At the WC level, CoGa<sub>2</sub>Al<sub>6</sub> in No. 189 shows a density of electronic states g(E) within roughly 0.2 eV on either side of the Fermi level of 0.300 states/eV per atom. At the r2SCAN level, ordered ScTe<sub>0.5</sub>Se<sub>0.5</sub> in No. 123 shows an elastic stiffness coefficient c<sub>13</sub> of 22.01 GPa, an elastic stiffness coefficient c<sub>33</sub> of 183.5 GPa, an elastic stiffness coefficient c<sub>44</sub> of 19.47 GPa, a Poisson's ratio ν<sub>H</sub> in the Hill approximation of 0.293, a longitudinal sound velocity v<sub>l</sub> (polycrystalline) of 4.823 km s⁻¹ and a transverse wave speed c<sub>T</sub> in a polycrystalline solid of 2.610 km s⁻¹. At the PBEsol level, Tl<sub>2</sub>SnCl<sub>6</sub> in No. 225 (remark: doubtful) shows a directionally averaged hole effective mass (harmonic mean) of 1.441 m_e. According to HSE06, Ga<sub>2</sub>BNAs<sub>2</sub> in No. 156 (remark: doubtful: it includes the strain energy of another functional's geometry) has a ΔE<sub>f</sub> of -0.09 eV per atom. According to PBEsol+DMFT, BaCo<sub>2</sub>Ga<sub>5</sub> in No. 71 has a long-time d-shell moment in the paramagnet (maximum over sites) of 0.155 μ_B, a largest equal-time local magnetic moment of any d shell of 1.373 μ_B and a ratio of the quasiparticle effective mass to the band mass of 1.241. At the PBEsol+DMFT level, IrCoCu2Al6 in P3m1 (+6.75% shear strain between [0001] and [1-100]) shows a long-time d-shell moment in the paramagnet (maximum over sites) of 0.083 μ_B, a largest equal-time local magnetic moment of any d shell of 1.304 μ_B and a ratio of the quasiparticle effective mass to the band mass of 1.088. According to PBEsol, Ga<sub>8</sub>Pb in No. 139 has a volume per atom of 19.4 Å³/atom. According to r2SCAN, K<sub>2</sub>CdGeSe<sub>3</sub>S in No. 36 has an electron effective mass m* of 0.51 m_e. According to LDA, Bi3SbS3 in P21/m (-2% biaxial strain in the (100) plane) has a directionally averaged hole effective mass (harmonic mean) of 0.197 m_e. At the r2SCAN level, Sc<sub>2</sub>InB<sub>2</sub>N<sub>5</sub> in No. 2 shows a ΔE<sub>f</sub> of -1.02 eV per atom. At the GW (G0W0 from r²SCAN) level, MgLiCuGeSTe<sub>3</sub> in No. 1 shows a computed minimum vertical band gap of 1.497 eV and a median photon energy hν for optical transitions of 5.015 eV. According to r2SCAN, BaSrAl4O8 in P1 (remark: doubtful: it includes the strain energy of another functional's geometry) has a ΔE<sub>f</sub> of -3.37 eV per atom. At the PBEsol level, CaTiF<sub>6</sub> in No. 225 (+2% equibiaxial strain in (001), other strain components zero) (remark: doubtful: the result may have an error that comes from the set-up or the analysis) shows an electron effective mass m* of 4.60 m_e. According to PBEsol, Hf<sub>2</sub>TiCr<sub>3</sub>C<sub>2</sub> in No. 156 has a density of electronic states g(E) within roughly 0.2 eV on either side of the Fermi level of 1.112 states/eV per atom, a near-E<sub>F</sub> spin polarization of -7.24 % and a maximum spin magnetic moment on a single atom of 0.564 μ_B. According to rVV10, C<sub>6</sub>H<sub>4</sub>BrNO in No. 4 (under 2 GPa pressure) (remark: without LO-TO splitting) has a highest optical phonon frequency at Γ of 3170 cm^-1. According to MACE-MPA-0 (machine-learned potential), Ta<sub>2</sub>MoFe in No. 225 (remark: without LO-TO splitting) has a highest optical phonon frequency at Γ of 263 cm^-1.